Computed values

ZnTe (P6422), Co substituting for Zn, 1 in 12
functional: GGA-PBEsol
energy of substitution: 1.59 eV

infinite-layer CuSrO₂, substitutional gallium on the copper site (Ga_Cu), on 1 of 8 sublattice sites
functional: vdW-DF-cx
remark: doubtful: it includes the strain energy of another functional's geometry
energy of substitution: -1.89 eV

Sn2GeS2Se4 (C2/m), V substituting for Sn, 1 in 6
functional: DFT-LDA
remark: doubtful: it includes the strain energy of another functional's geometry
energy of substitution: -0.66 eV

Nb₄VO₁₂ (P1, #1), substitutional molybdenum on the niobium site (Mo_Nb) (site 2 of 4), on 1 of 8 sublattice sites
functional: MS-B86bl
remark: doubtful: it includes the strain energy of another functional's geometry
energy of substitution: 3.09 eV

ordered W₀.₇₅Mo₀.₂₅S₁.₂₅Te₀.₇₅ (P1, #1), substitutional antimony on the sulfur site (Sb_S) (site 4 of 5), on 1 of 10 sublattice sites
functional: optB86b-vdW
remark: doubtful: it includes the strain energy of another functional's geometry
energy of substitution: 2.45 eV

WHfSi (Pnma, #62), substitutional arsenic on the silicon site (As_Si), on 1 of 8 sublattice sites
functional: SCAN+rVV10
remark: doubtful: it includes the strain energy of another functional's geometry
energy of substitution: 0.36 eV

SnPd₇Sb₂ (Fmmm, #69), substitutional germanium on the antimony site (Ge_Sb), on 1 of 6 sublattice sites
functional: SOGGA
remark: doubtful: it includes the strain energy of another functional's geometry
energy of substitution: -0.21 eV

Ba₄PI₅ (P-1, #2), substitutional chlorine on the iodine site (Cl_I) (site 3 of 3), on 1 of 15 sublattice sites
functional: r2SCAN+D3(BJ)
remark: doubtful: it includes the strain energy of another functional's geometry
energy of substitution: -0.90 eV

AsSe₂ (C2/m, #12), substitutional antimony on the selenium site (Sb_Se) (site 3 of 4), on 1 of 24 sublattice sites
functional: HSE06+D3(BJ)
remark: doubtful: it includes the strain energy of another functional's geometry
energy of substitution: 0.76 eV

Pd₄IrMg₅ (P4/mmm, #123), substitutional platinum on the iridium site (Pt_Ir), on 1 of 4 sublattice sites
functional: PET-OMat-S (machine-learned potential)
energy of substitution: -1.08 eV

InGa4Al3Sb8 (R3m), Pb substituting for Ga (site 4 of 4), 1 in 16
functional: GGA-PBEsol
energy of substitution: 1.08 eV

CdI2-type SiS₂, substitutional manganese on the silicon site (Mn_Si), on 1 of 9 sublattice sites
functional: SCAN
remark: doubtful: it includes the strain energy of another functional's geometry
energy of substitution: -0.56 eV

SrHf2N3 (C2/m), P substituting for N (4-fold site), 1 in 15
functional: PET-MAD-S 1.6 (machine-learned potential)
energy of substitution: 2.64 eV

Ni₄CoFeS₈ (I-4m2, #119), substitutional nitrogen on the sulfur site (N_S) (next to 1 Co and 3 Ni), on 1 of 16 sublattice sites
functional: HSE
energy of substitution: 2.76 eV

V3Cu2 (I4/mmm), Ni substituting for Cu, 1 in 10
functional: BEEF-vdW
energy of substitution: -0.48 eV

InPdCa₂ (P4/mmm, #123), substitutional lead on the indium site (Pb_In), on 1 of 8 sublattice sites
functional: mBEEF
remark: doubtful: it includes the strain energy of another functional's geometry
energy of substitution: -0.16 eV

ScY₄As₅ (I4/m, #87), substitutional titanium on the scandium site (Ti_Sc), on 1 of 4 sublattice sites
functional: GGA-PBEsol
energy of substitution: 1.38 eV

NbZr₂HfN₄ (P4/mmm, #123), substitutional sodium on the zirconium site (Na_Zr), on 1 of 8 sublattice sites
functional: HSE
remark: doubtful
energy of substitution: 2.41 eV

InPt₄La₂Si₃ (C222, #21), substitutional germanium on the silicon site (Ge_Si) (4-fold site), on 1 of 9 sublattice sites
functional: TM
remark: doubtful: it includes the strain energy of another functional's geometry
energy of substitution: 0.00 eV

WTaSSe₃ (Cm, #8), substitutional phosphorus on the selenium site (P_Se) (site 1 of 6), on 1 of 12 sublattice sites
functional: rVV10
energy of substitution: 1.27 eV

SrBa₃As (R-3m, #166), substitutional lanthanum on the barium site (La_Ba), on 1 of 21 sublattice sites
functional: PET-MAD-S 1.6 (machine-learned potential)
energy of substitution: 0.25 eV

Sr4GeTeI2 (P2/m), Sb substituting for Ge, 1 in 4
functional: GGA-PBEsol
energy of substitution: -1.17 eV

SnNiCuAg (Ama2, #40), substitutional gold on the copper site (Au_Cu), on 1 of 8 sublattice sites
functional: r²SCAN
energy of substitution: 0.07 eV

Co₂FeMn (P4/mmm, #123), substitutional ruthenium on the iron site (Ru_Fe), on 1 of 8 sublattice sites
functional: GGA-PBEsol
energy of substitution: 0.96 eV